DFT results

Q: What does r²SCAN+rVV10 give for tantalum niobium sulfide (TaNbS4) (Pm)?
A: The nearest-neighbour Ta–S distance is 2.46 angstrom and the nearest-neighbour Nb–S distance is 2.48 angstrom.

Task: estimate the r²SCAN+rVV10 result for C14H14S2 (P21).
Answer: formation energy per atom -0.03 eV atom⁻¹

Task: estimate the DFT (r2SCAN) result for CaY2Pd2 (P4/mbm).
Answer: EFG Vzz (Pd) -4.63 ×10²¹ V/m², Pd quadrupolar asymmetry parameter ηQ 0.33, unsigned quadrupole coupling constant (QCC) of Pd 73.9 MHz and highest ν_NQR(Pd) 21.7 MHz

Q: What does hybrid DFT (HSE06) give for magnesium metaborate (Pbcn)?
A: The computed Eg is 7.04 eV.

Task: estimate the DFT (r2SCAN) result for the Mg-Pd-Pt compound Mg2Pd3Pt3 (Pmmm).
Answer: electron occupation of the 4d subshell per palladium atom 9.4, band center ε_4d − EF of occupied Pd states -2.85 eV, electron occupation of the 5d subshell per platinum atom 9.2 and band center ε_5d − EF of occupied Pt states -3.03 eV

Task: estimate the DFT (r2SCAN) result for calcium nickel silicide (Ca3Ni2Si4) (C2/m).
Answer: ε2 at 3 eV excluding the intraband (Drude) term 11 and ε2 at 5 eV excluding the intraband (Drude) term 6.9

Task: estimate the DFT (r2SCAN) result for yttrium iron zinc carbide (Y2FeZnC) (P4/mmm).
Answer: nearest-neighbour Fe–C distance 1.86 angstrom, nearest-neighbour Y–C distance 2.48 angstrom and nearest-neighbour Y–Zn distance 3.10 angstrom

Q: What does DFT (r2SCAN) give for scandium zirconium oxide (Sc6Zr2O) (C2/m)?
A: The unsigned quadrupole coupling constant (QCC) of O is 0.545 MHz and the highest ν_NQR(O) is 0.145 MHz.

Q: What does r²SCAN+rVV10 give for rubidium potassium thallium bromide (Rb2KTlBr6) (P21/c)?
A: The formation energy per atom is -1.45 eV atom⁻¹.

Q: What does DFT (r2SCAN) give for Ca2Rh4GeAs3 (P-4m2)?
A: The modulus of rigidity is 45.2 GPa, the Young's modulus is 121 GPa, the lateral contraction ratio ν is 0.34, the crystallographic density Dx is 7.39 g/cm^3, the bulk modulus B is 129 GPa and the universal anisotropy factor AU is 0.08.

Q: What does r²SCAN+rVV10 give for Ra4SbBr4 (C2/m)?
A: The nearest-neighbour Ra–Br distance is 3.39 angstrom and the nearest-neighbour Ra–Sb distance is 3.44 angstrom.

Task: estimate the r²SCAN+rVV10 result for WMoS4 (P-6m2).
Answer: conduction-band density-of-states effective mass 2.3 m₀, NC (300 K) 9e+19 cm⁻³, spacing of the two lowest CBs 0.37 eV, hole effective mass 0.73 m₀, density of states effective mass of holes 0.72 m₀ and effective density of states for holes at T = 300 K 1.5e+19 cm⁻³

Q: What does DFT (r2SCAN) give for Sr2Au9Al3 (C2/c)?
A: The N_4d(EF) of Sr in states/(eV·Sr atom) is 0.39, the N_5d(EF) of Au in states/(eV·Au atom) is 0.090 and the N_3p(EF) of Al in states/(eV·Al atom) is 0.51.

Task: estimate the DFT (r2SCAN) result for vanadium nickel silicide (VNiSi) (Pnma).
Answer: ⟨q_Bader⟩(V) 1.07 e, ⟨q_Bader⟩(Ni) -0.72 e and ⟨q_Bader⟩(Si) -0.35 e

Q: What does DFT (r2SCAN) give for lithium yttrium uranium sulfide (Li2Y2US6) (C2/m)?
A: The convex hull distance ΔE_hull is 31 meV atom⁻¹, the atomization energy per atom is 5.15 eV atom⁻¹, the crystallographic density Dx is 4.12 g/cm^3 and the SOC-corrected formation energy is -2.010 eV atom⁻¹.

Q: What does r²SCAN+SOC give for indium tin telluride (In6SnTe10) (C2)?
A: The energy separation of the spin-split valence bands is 61 meV and the conduction-band spin splitting Δc is 79 meV.

Task: estimate the DFT (r2SCAN) result for NaYZn(SO4)3 (R3c).
Answer: volume per atom 14.3 Å³/atom

Q: What does DFT (r2SCAN) give for the Sr-In-Al compound Sr5InAl5 (P-6m2)?
A: The bulk modulus B is 36 GPa.

Task: estimate the DFT (r2SCAN) result for Nb5Ge2As (I4/mcm).
Answer: N_4d(EF) of Nb in states/(eV·Nb atom) 0.73, N_4s(EF) of Ge in states/(eV·Ge atom) 0.006, N_4p(EF) of Ge in states/(eV·Ge atom) 0.11, N_4s(EF) of As in states/(eV·As atom) 0.012 and N_4p(EF) of As in states/(eV·As atom) 0.073

Task: estimate the DFT (r2SCAN) result for the La-Mg-Cu compound LaMg5Cu2 (Immm).
Answer: unscreened free-carrier plasma energy ħω_p 5.14 eV, minimum Drude plasma frequency over polarization directions 4.47 eV, first (lowest) plasmon energy 10.88 eV, quasi-static Q_LSPR (−ε1/ε2) at 633 nm 1.0, solar absorptance αs (opaque) 28 % and VLT (10 nm film) 32 %

Q: What does r²SCAN shifted to the HSE06 gap give for Cs2Na2B10O17 (C2/c)?
A: The refractive index in the long-wavelength limit is 1.55, the high-frequency dielectric constant ε∞ is 2.42, the n at 589 nm is 1.57, the Δn (long-wavelength limit) is 0.057, the birefringence at 589 nm is 0.059 and the Vd is 79.

Task: estimate the DFT (r2SCAN) result for the Sr-Al compound SrAl3 (P63/mmc).
Answer: width of the energy range where the principal components of Re ε differ in sign 0.00 eV and ⟨ε2^inter⟩ (800–2500 nm) 22

Task: estimate the DFT (r2SCAN) result for manganese rhodium sulfide (Mn3RhS6) (R-3).
Answer: maximum integrated spin magnetization within an atomic sphere 3.80 μB

Task: estimate the r²SCAN+rVV10 result for Ba6As2NBr3 (C2/m).
Answer: electron occupation of the 2p subshell per nitrogen atom 4.8, barycentre of the filled part of the N 2p band referenced to the valence band edge Ev -0.36 eV, electron occupation of the 4p subshell per bromine atom 5.7 and barycentre of the filled part of the Br 4p band referenced to the valence band edge Ev -4.17 eV